Computed values

Task: estimate the r2SCAN meta-GGA result for rhombohedral Ti3B4O (#166).
Answer: bulk modulus B_0 250 GPa

Task: estimate the r2SCAN meta-GGA result for orthorhombic YHfHgGa2 (#26) (spin polarisation off).
Answer: bulk modulus B_0 94 GPa

Q: What does r²SCAN+rVV10 give for Cs2O2 (Immm)?
A: The bulk modulus B_0 is 29 GPa.

Q: What does r2SCAN meta-GGA give for HoAu3 (C2/m)?
A: The bulk modulus B_0 is 119 GPa.

Task: estimate the r2SCAN meta-GGA result for tetragonal Rh3Tl4In2 (#140).
Answer: bulk modulus B_0 79 GPa

Q: What does r2SCAN meta-GGA give for hexagonal LaRu3B2 (#191)?
A: The bulk modulus B_0 is 222 GPa.

Task: estimate the r2SCAN meta-GGA result for V2Zn4O (P-3m1).
Answer: bulk modulus B_0 113 GPa

Q: What does r2SCAN meta-GGA give for hexagonal KGaF4 (#174)?
A: The bulk modulus B_0 is 24 GPa.

Q: What does r²SCAN+rVV10 give for tetragonal EuOI (#129)?
A: The bulk modulus B_0 is 33 GPa.

Task: estimate the r2SCAN meta-GGA result for GdNiB4 (Cmmm).
Answer: bulk modulus B_0 197 GPa

Task: estimate the r²SCAN+rVV10 result for AgBiO3 (R-3).
Answer: bulk modulus B_0 93 GPa

Q: What does r2SCAN meta-GGA give for tetragonal Sc2TiZnN (#123)?
A: The bulk modulus B_0 is 130 GPa.

Q: What does r2SCAN meta-GGA give for orthorhombic NbNi2 (#71)?
A: The bulk modulus B_0 is 207 GPa.

Task: estimate the r²SCAN+rVV10 result for rhombohedral Li3TeS3Cl (#160).
Answer: bulk modulus B_0 26 GPa

Q: What does r2SCAN meta-GGA give for trigonal AlGeSbO6 (#149)?
A: The bulk modulus B_0 is 215 GPa.

Q: What does DFT (PBE) give for tetragonal KAlSe2 (#140)?
A: The bulk modulus B_0 is 23 GPa.